{"compound": "Si2N2O", "space_group": "Cmc21", "system": "substitutional aluminum impurity at the silicon site neighboring an interstitial hydrogen atom (Al(Si)–H(i)), charge -1, spin 1/2, about C1 symmetry, nucleus: N with 2 Si at 1.68 Å and 1 Al at 1.84 Å, 2.46 Å from the atom with the most spin", "method": "PBEsol on HSE06 geometries", "remark": "this charge is never the stable one; the sign means little, as η is near 1", "¹⁴N NQCC [MHz]": -1.29}
{"compound": "amorphous InGaZnO4 cooled from the melt at 3 K/ps", "system": "O atom (bonded to 1 In, 1 Ga and 1 Zn; 3.83 Å from the defect) at interstitial H (charge +1; as a hydroxyl; nearest metals Zn at 2.5 Å, Zn at 2.6 Å, In at 2.7 Å, Zn at 2.9 Å and Zn at 3.0 Å)", "method": "r2SCAN", "remark": "such values missed their lab check; a learned potential made the glass", "C_Q(¹⁷O) [MHz]": 3.65, "η_Q": 0.16}
{"compound": "Si", "system": "tin substitutional neighboring an interstitial nitrogen atom (Sn(Si)–N(i)), charge -1, atom: Sn with 4 Si at 2.55 to 2.61 Å, part of the defect", "method": "r2SCAN ΔSCF", "remark": "such values missed their lab check, which had only other elements; one k-point can split like atoms by about 0.3 eV", "Sn 3d BE shift referenced to the tin-on-silicon defect with charge 0 [eV]": -0.10, "initial-state contribution to the Sn 3d core-level shift relative to substitutional Sn on the Si site in charge state 0 [eV]": -0.10, "final-state relaxation contribution to the Sn 3d BE shift (reference: Sn on the Si sublattice at charge 0) [eV]": 0.00}
{"compound": "bare Ru(0001) slab", "system": "C atom (in C10H24N3W; bonded to 3 H and N; one of 2 alike) of reacted W(NtBu)2(NMe2)2 (split into C10H24N3W (on Ru) and C2H6N (on Ru)), surface coverage 0.63 nm⁻²", "method": "r2SCAN+rVV10", "remark": "other products may be lower", "min. C-H bond distance [Å]": 1.09, "length of the longest carbon–hydrogen bond [Å]": 1.10, "C-N bond distance [Å]": 1.46, "vertical position with respect to the top non-H surface atom prior to adsorption [Å]": 3.6}
{"compound": "α-cristobalite SiO2(101) with 4.9 OCH3 per nm²", "system": "surface Si atom (bonded to 4 O; 2.3 Å below the surface's top heavy atom; one of 4 alike)", "method": "r2SCAN on r2SCAN+rVV10 geometries", "ground-state QTAIM charge of Si [e]": 3.23, "Bader charge of Si with the core hole (hole charge included) [e]": 3.49}
{"compound": "polar orthorhombic Pca2₁ Hf0.5Zr0.5O2 with a proton bound to O at the 180° domain wall on (100)", "system": "wall: tetragonal pattern retained and polar layers in register, cation order: alternating planes along c, charge: +1, defect position: (0.25, 0.25, 0.25) in nonpolar parent cell, site: O (CN 4), wall area per defect: 51 Å², wall motion: O stays in its cation tetrahedron", "method": "HSE06 on r2SCAN+rVV10 geometries", "remark": "not checked against measurements; depends on the cell's width", "E_b of the pristine domain wall (same wall area) [eV]": 0.297}
{"compound": "Ta-segregated Mo(110)/Ru(0001) coincidence interface", "system": "one impurity atom per 1.05 nm², near-coincidence match of 15:16 surface cells, in-plane rotation 24.7°, misfit accommodated by straining the ruthenium 3% and 0.9%", "method": "RPBE", "remark": "not checked against measurements; an idealized interface, with no sites tried inside the Ru", "min E_seg vs. substitutional solute in bulk Mo (E_seg < 0: segregation favored) [eV]": -0.10}
{"compound": "Gd,Nb-codoped polar orthorhombic HfO2 (Pca2₁) with 3.12% Gd and 3.12% Nb on the cation sites", "system": "zero stress, single Hf30GdNbO64 SQS, single domain, axis 1 ∥ long axis, axis 3 ∥ P (fluorite reference)", "method": "HSE06", "remark": "not checked against measurements", "piezoelectric coefficient d33 [pm/V]": -1.7, "piezoelectric coefficient d31 [pm/V]": -4.8, "piezoelectric coefficient d32 [pm/V]": -1.5, "piezoelectric coefficient d15 [pm/V]": -3.8, "piezoelectric coefficient d24 [pm/V]": 6.0, "effective piezoelectric coefficient d33,f of a clamped film along c [pm/V]": -3.35}
{"compound": "a single Cu adatom at an A step (with a square microfacet), with Mg in every second site of its edge, of Cu(111)", "method": "r2SCAN+rVV10", "remark": "this method missed its lab check on barriers; the adatom is metastable, as it's lower once it enters or rearranges the surface; the added element's arrangement is assumed", "terrace hopping barrier, upper terrace [eV]": 0.073, "edge-diffusion activation barrier at the lower step edge (hop mechanism) [eV]": 0.413, "step-descent barrier by hopping, from the upper step edge [eV]": 0.702, "ESB for a descending hop (descent transition state relative to terrace transition state) [eV]": 0.454, "exchange barrier for interlayer transport down the step, measured from the upper-edge site [eV]": 0.300, "additional step-edge barrier for exchange descent, taken as descent saddle energy minus terrace saddle energy [eV]": 0.052}
{"compound": "ZrO2 (polar orthorhombic Pca2₁) doped with Y on 6.25% of the cation sublattice and charge-balanced by vacancies on 1.56% of O sites", "system": "film orientation (111), biaxial strain +2%, one Zr30Y2O63 SQS, switching path: uniform, polar ↔ spacer layer swap", "method": "HSE06 on r2SCAN+rVV10 geometries", "remark": "not checked against measurements", "switching barrier E_b [meV per formula unit]": 13.3}
{"compound": "hydroxylated α-Al2O3(0001) (15.3 bridging OH/nm²)", "system": "O atom (bonded to C and Hf; accepting an H bond from O; one of 4 alike) of intact adsorbed Hf(OEt)4, surface coverage 0.73 nm⁻²", "method": "HSE06 ΔSCF on r2SCAN+rVV10 geometries", "remark": "not checked against measurements", "core-level O 1s binding-energy shift (relative to O bonded to C and Hf in gaseous Hf(OEt)4) [eV]": -0.79}
{"compound": "amorphous InGaZnO_x (In/Ga/Zn molar ratio 10/1/1)", "system": "In atom (neighbours O at 2.01, 2.04 and 2.07 Å; H at 1.77 Å; nearest metal Ga at 3.32 Å; 1.77 Å from the defect) at an O vacancy holding two H (charge +2; as one H on metal and a hydroxyl; the missing O was bonded to 3 In; nearest metals In at 1.8 Å, In at 2.3 Å, In at 2.3 Å, In at 3.2 Å and In at 3.6 Å)", "method": "HSE06 on r2SCAN geometries", "remark": "such values missed their lab check, which had only other elements; a learned potential made the glass", "¹¹⁵In quadrupolar coupling constant C_Q [MHz]": -66, "η_Q": 0.81}
{"compound": "single Fe atom on free-standing ML h-BN with an B-rich 5-7 tilt grain boundary (B-B bonds, misorientation 21.8°)", "system": "relaxed adsorption configuration, approached from below", "method": "r2SCAN+rVV10", "remark": "this method missed its lab check", "z − z_mid, with z_mid the mid-plane of the sheet [Å]": -1.77}
{"compound": "a shorted capacitor of polar (Pca21) Hf0.5Zr0.5O2 (001) between Mo(110) electrodes", "system": "8 cation planes thick, ordered alloy, bcc Mo strained to fit the film, abrupt single-domain model, polarization counted from cubic fluorite, with 1/2 F added for each outermost cation at its top interface, at the top electrode", "method": "PBEsol with a finer k-mesh on r2SCAN+rVV10 geometries", "remark": "the same calculation in r2SCAN+rVV10 missed its lab check; includes any change in the interface's bonding", "electron barrier with polarization pointing away from the electrode minus that with it pointing toward the electrode [eV]": -0.32}
{"compound": "layered hexagonal (held flat) GaN with Sc on 16.7% of the cation sites", "system": "clamped to the wurtzite phase's (0001) plane at 0% biaxial strain, one quasi-random Ga40Sc8N48 cell", "method": "PBEsol", "remark": "not checked against measurements", "energy relative to the wz film [meV per formula unit]": 424.9}
{"compound": "Sr2Bi3", "space_group": "Pnna", "system": "crystal structure from r²SCAN, lattice constants ordered c < b < a", "method": "r2SCAN + SOC", "remark": "without dispersion, so weakly bound layers or chains may lie too far apart", "mean Fermi velocity v_F [×10⁵ m/s]": 5.66}